Computed values

According to TASK, SnZnBaS₄ (Ama2) has a calculated energy difference ΔE_g between the smallest direct and fundamental band gaps in TASK of 0.19 eV.

At the r2SCAN+U level, Ni₃Li₂O₅ (C2/m) (remark: the magnetic order is undecided) shows a net magnetization of 0.4 Bohr magnetons per atom.

According to r2SCAN, TaTiBaRbO₆ (Cmc2₁) has a calculated E_gap of 2.7 eV.

According to PBEsol, Li3Co4Si8 (Pm-3m) has a bulk modulus B_0 of 153 GPa.

According to r2SCAN, Mo3AlGe5 (C2) has a bulk modulus B_0 of 179 GPa.

According to r2SCAN+rVV10, Nb₂Ti (P2₁/m) has a calculated E_gap of 0.0 eV.

At the r2SCAN level, a (331) slab of C15 Co₂Hf shows a surface energy σ of 2.6 J m-2.

At the r2SCAN+rVV10 level, HgTl₂S₂ (P1̄) shows a crystal density of 8.04 g/cm^3, a formation energy ΔE_cp relative to the most competing phases of 43 meV/atom and a cohesive energy per atom of 2.63 eV atom⁻¹.

According to r2SCAN+rVV10, SrTl₂Sb₄Si₄O₂₀ (Pc) has a formation energy from the elements of -2.2 eV atom⁻¹.

At the r2SCAN+rVV10 level, a (100) slab of HfGe₄S₆ (P1̄) shows a surface energy σ of 0.2 J m-2.

At the r2SCAN+U level, Rh₂GaFe₂LiO₈ (P4₃2₁2) shows a shear modulus μ of 68 GPa and a tensile modulus of 182 GPa.

At the r2SCAN level, a (011̄5) slab of NbTaScCaO₃N₃ (R3) (remark: may be polar) shows a surface energy σ of 1.6 J m-2.